First-principles data

[PET-MAD-S 1.6 (machine-learned potential)] Ge4TeS3 in #221: θ_D from the mean sound velocity = 310.1 K
[PBEsol] HfZr2TiSi8 in Cm, neutral Si vacancy (site 7 of 8), 36-atom cell, from the pure elements: E_form = 1.66 eV
[HSE06] BiSbI2Br4, 2D sheet: electron affinity = 4.07 eV
[PBE] Ge2N2O (010) in #36, 5.8 Å thin film: electron affinity = 4.91 eV
[PBE+D3(BJ)] KSbS2 (001) in #15, 5.9 Å thin film (remark: doubtful: it includes the strain energy of another functional's geometry): surface energy σ = 0.28 J/m²
[PBE+D3(BJ)] InN in F-43m, (110) surface, 14.3 Å film (remark: doubtful: it includes the strain energy of another functional's geometry): surface energy σ = 1.62 J/m²
[HSE06+D3(BJ)-ATM] Sc3InN4 in P4/mmm, (110) surface, 4.6 Å film: computed bandgap = 1.88 eV
[PBE] AlTiAs (010) in #43, 11.1 Å thin film: computed bandgap = 0.00 eV
[HSE03] ZrHfO4 (001) in #14, 10.7 Å thin film: VBM depth below vacuum = 7.45 eV
[r2SCAN+D3(BJ)] GaN, neutral interstitial lithium atom (Li_{i}), (0001) biaxial strain ε = +2%, 36-atom cell, Ga-rich limit: E_form = 2.13 eV
[LDA] C, P substituting for C in a sheet, 1 in 32 (remark: doubtful): VBM depth below vacuum = 4.56 eV
[PBEsol] ZnMg2CdO4 in #38 (remark: doubtful): hole eff. mass (directional harmonic avg.) = 2.488 m₀
[PBEsol] BiSbSTe2, arsenic incorporated on the tellurium sublattice (AsTe) (next to 3 Sb) in a sheet, As doping level: 12.5% (remark: doubtful: the k-mesh, or the interpolation on it, may be too coarse): total spin magnetic moment of the cell = 0.999 μ_B, maximum local spin moment = 0.083 μ_B
[PW91] orthorhombic SnTi3 (001), 9.4 Å thin film (remark: doubtful: it includes the strain energy of another functional's geometry): surface energy σ = 1.50 J/m²
[rSCAN] Li15Si4 in #220, neutral vacant silicon site (VSi), 38-atom simulation cell (remark: doubtful): density of states within about 0.4 eV of the Fermi energy = 0.146 states/eV per atom
[PBEsol] Sn2CuCo in #164: atomic volume = 17.3 A^3/atom
[MACE-MPA-0 (machine-learned potential)] Na2TaNbO6 in R3: arithmetic mean of the Voigt and Reuss shear moduli = 57.65 GPa, Young's modulus E in the Hill approximation = 147.4 GPa, elastic stiffness coefficient c11 = 208.4 GPa, elastic stiffness coefficient c12 = 68.80 GPa, elastic stiffness coefficient c13 = 64.16 GPa, elastic stiffness coefficient c33 = 186.7 GPa
[PBE] TiMoIr3Co3 in Pm, Ru substituting for Ir (site 1 of 3), 16.7% Ru: density of states within about 0.4 eV of the Fermi energy = 0.921 states/eV per atom
[r2SCAN+rVV10] In2TeSe in #1, neutral vacant tellurium site (VTe) (site 2 of 4), 32 atoms per supercell, pure elements as reference (remark: doubtful: it relaxed to a cell whose proportions differ from the given one's by over 8%): E_form = 1.91 eV
[PBEsol] VNbO5 in #8, neutral vacant oxygen site (Va_{O}) (next to 1 Nb and 2 V), 28 atoms per supercell, pure elements as reference: E_form = 2.48 eV
[PBE] Ge3Si2C3 (11-20) in #156, 6.6 Å thin film (remark: doubtful): WF = 4.39 eV
[PBEsol] NiCo2Fe in #123, copper incorporated on the iron sublattice (CuFe), Cu doping level: 25%: density of states within about 0.4 eV of the Fermi energy = 1.088 states/eV per atom, spin polarization near the Fermi level = -52.19 %, total spin magnetic moment of the cell = 22.65 μ_B, maximum local spin moment = 2.559 μ_B
[PET-OMat-S (machine-learned potential)] Al4Ni3CoMn4Si4 in #215: heat of formation = -0.42 eV/atom
[PBE] MgBe2Pb2S5 (100) in #12, 19.3 Å thin film: surface energy σ = 0.09 J/m²
[PBE] K4TaBiSb2O12 in I4/mmm: formation energy referenced to the P4/mmm phases of K2TaSbO6 and K2BiSbO6 = 4.748 meV/atom
[PBE] Mg2GeO4 in #164, neutral vacant magnesium site (VMg) (site 2 of 2), 28-atom simulation cell: avg. 1NN radial relaxation around the defect (+ outward, − inward) = 0.094 Å, maximum host-atom displacement = 0.095 Å
[HSE06] Cr2I3Br3, 2D sheet: computed bandgap = 2.31 eV
[LDA] GeBiSbTe4 in #160: computed minimum direct band gap = 0.346 eV; vs observed: GeBiSbTe4 (trigonal, R-3m): band gap 0.2 eV
[HSE06] Ga2AlP2Sb in P3m1, (11-20) surface, 6.1 Å film: VBM depth below vacuum = 5.58 eV
[PET-OMAD-S (machine-learned potential)] NbMo3S4Se4 in #156, iodine incorporated on the selenium sublattice (ISe) (site 1 of 4), 1/12 substitution (remark: doubtful: it includes the strain energy of another functional's geometry): ΔE_sub = 1.14 eV
[HSE06@PBE] GeSiO4 (010) in #65, 6.1 Å thin film: VBM depth below vacuum = 9.35 eV
[r2SCAN+SOC] Th in Fm-3m, (110) surface, 5.3 Å film: WF = 3.04 eV; vs observed: Th (Fm-3m): work function 3.35 eV (Richardson T^2 equation, thermionic emission)